According to r2SCAN, the (010) surface of Hf1 Sn1 Ti2 in Cmcm has a surface energy of 1.61 J/m².